DFT results

tetragonal platinum beryllium boride (Pt<sub>2</sub>BeB<sub>2</sub>) (I4/mmm, tetragonal) / PBE / volumetric mass density: 12.82 g cm⁻³ / E<sub>hull</sub> (compound itself excluded from the hull): 194 meV/atom / E<sub>coh</sub> per atom: 5.64 eV/atom / total DOS at the Fermi energy: 0.30 per eV per atom
tetragonal BiLaOSeS (P4/nmm, tetragonal) / r2SCAN+rVV10 / volumetric mass density: 6.63 g cm⁻³ / E<sub>hull</sub> (compound itself excluded from the hull): 36 meV/atom / E<sub>coh</sub> per atom: 5.00 eV/atom
half-Heusler RhThSb / r2SCAN+D4 / volumetric mass density: 10.17 g cm⁻³ / E<sub>hull</sub> (compound itself excluded from the hull): -108 meV/atom
hexagonal CaMgSi (calcium magnesium silicide) (P6<sub>3</sub>/mmc, hexagonal) / PBEsol / volumetric mass density: 2.32 g cm⁻³ / total DOS at the Fermi energy: 0.15 per eV per atom
tetragonal NaSiBO<sub>4</sub> (I-4, tetragonal) / r2SCAN / volumetric mass density: 2.79 g cm⁻³ / E<sub>coh</sub> per atom: 6.05 eV/atom
DyCa2Si3 (Pnma) / r2SCAN / volumetric mass density: 3.96 g cm⁻³ / E<sub>hull</sub> (compound itself excluded from the hull): 25 meV/atom / total DOS at the Fermi energy: 0.37 per eV per atom
cubic actinium antimonide (AcSb) (Fm-3m, cubic) / PBE / volumetric mass density: 7.40 g cm⁻³ / E<sub>coh</sub> per atom: 4.41 eV/atom / total DOS at the Fermi energy: 0.08 per eV per atom
double perovskite YBa<sub>2</sub>SbO<sub>6</sub> / r2SCAN / volumetric mass density: 6.44 g cm⁻³ / E<sub>hull</sub> (compound itself excluded from the hull): -110 meV/atom / E<sub>coh</sub> per atom: 5.73 eV/atom